| Compound | Symmetry | Case | Theory | Remark | Result |
|---|---|---|---|---|---|
| Ge2N2O | Cmc21 | - | PBEsol | - | lowest optical phonon frequency at Γ (imaginary shown as negative) 136.4 cm-1; Tr(κL)/3 at room temperature 36.16 W/mK; isotopically pure lattice thermal conductivity κ_pure at room temperature, averaged over x, y and z 37.87 W/mK |
| Ca3STe2 | I4/mmm | - | r2SCAN | - | lowest optical phonon frequency at Γ (imaginary shown as negative) 55.81 cm-1 |
| PdPt3S4 | C2/m | - | r2SCAN | - | lowest optical phonon frequency at Γ (imaginary shown as negative) -129.1 cm-1 |
| TiCu2Al | Fm-3m | +2% biaxial strain in the (110) plane, other dimensions held | HISS | - | lowest optical phonon frequency at Γ (imaginary shown as negative) 132.8 cm-1 |
| ordered Na0.5Rb0.5LaTe2 | P2/m | - | PBEsol | - | lowest optical phonon frequency at Γ (imaginary shown as negative) 39.44 cm-1; ε∞ (isotropic average) 6.707; mean long-wavelength refractive index 2.590 |
| NaAgF2 | P63/mmc | - | PET-MAD-S 1.6 (machine-learned potential) | - | lowest optical phonon frequency at Γ (imaginary shown as negative) 51.53 cm-1 |
| Au4Si | I-42m | -1.5% uniaxial strain along [110] | PBEsol | - | lowest optical phonon frequency at Γ (imaginary shown as negative) 33.43 cm-1 |
| Ru2IrCuAl2 | F222 | - | HSE06 | - | lowest optical phonon frequency at Γ (imaginary shown as negative) -115.6 cm-1 |
| WSe3 | Pm-3m | +0.8% biaxial strain in the (001) plane | PBEsol | doubtful | lowest optical phonon frequency at Γ (imaginary shown as negative) -63.31 cm-1 |
| CaSnSe2 | P4/mmm | - | PBEsol | - | lowest optical phonon frequency at Γ (imaginary shown as negative) 52.87 cm-1 |
| CaTe | P63/mmc | at 1.5 GPa | r2SCAN | - | lowest optical phonon frequency at Γ (imaginary shown as negative) 89.72 cm-1; ε∞ (isotropic average) 5.961; mean long-wavelength refractive index 2.442; double refraction (ne − no) 0.008 |
| Sr2AuO2Br | R-3m | - | PBEsol | - | lowest optical phonon frequency at Γ (imaginary shown as negative) 52.83 cm-1; Tr(κL)/3 at room temperature 3.323 W/mK; lattice thermal conductivity perpendicular to the c axis at room temperature 3.662 W/mK; phonon thermal conductivity along the c-axis at room temperature 2.645 W/mK; isotopically pure lattice thermal conductivity κ_pure at room temperature, averaged over x, y and z 3.341 W/mK |
| NbRu2Al | Fm-3m | - | vdW-DF3-opt1 | - | lowest optical phonon frequency at Γ (imaginary shown as negative) 199.1 cm-1 |
| NbTiGe | I4/mmm | on the lattice of HfTiGe | HSE06 | - | lowest optical phonon frequency at Γ (imaginary shown as negative) 81.83 cm-1 |
| Hf2AlC | R3m | on the lattice of Hf2GaC | r2SCAN | - | lowest optical phonon frequency at Γ (imaginary shown as negative) 141.3 cm-1 |
| CaHOF | R3m | +0.8% biaxial strain in the (0001) plane | PBEsol | - | lowest optical phonon frequency at Γ (imaginary shown as negative) 226.0 cm-1; ε∞ (isotropic average) 2.314; mean long-wavelength refractive index 1.521; double refraction (ne − no) -0.059 |
| In6S2Se2Te5 | C2/m | on the lattice of Sb6S2Se2Te5 | r2SCAN+D3(BJ) | - | lowest optical phonon frequency at Γ (imaginary shown as negative) -83.74 cm-1 |
| SrBePH | P3m1 | - | PET-OMAD-S (machine-learned potential) | - | lowest optical phonon frequency at Γ (imaginary shown as negative) 192.2 cm-1 |
| Mg3ZnTe4 | P-43m | +4.5% biaxial strain in the (111) plane, other dimensions held | PBEsol | - | lowest optical phonon frequency at Γ (imaginary shown as negative) 59.50 cm-1; ε∞ (isotropic average) 6.428; mean long-wavelength refractive index 2.535 |
| W2Mo2S7Se | P3m1 | +1.5% biaxial strain in the (0001) plane | PET-OMAD-S+D3(BJ) (machine-learned potential) | - | lowest optical phonon frequency at Γ (imaginary shown as negative) 22.28 cm-1 |
| Mg4Zn2S4TeSe | Cm | +4.5% shear strain between [001] and [010] | HSE06 | - | lowest optical phonon frequency at Γ (imaginary shown as negative) 62.91 cm-1 |
| Ti3PtN | Pm-3m | - | r2SCAN | - | lowest optical phonon frequency at Γ (imaginary shown as negative) 114.7 cm-1 |
| Na3TaS2Se2 | Fmm2 | - | vdW-DF2 | - | lowest optical phonon frequency at Γ (imaginary shown as negative) 72.67 cm-1 |
| Ba2SrAs2O8 | R-3m | - | PBEsol | - | lowest optical phonon frequency at Γ (imaginary shown as negative) -43.51 cm-1; ε∞ (isotropic average) 3.558; mean long-wavelength refractive index 1.886; double refraction (ne − no) 0.032 |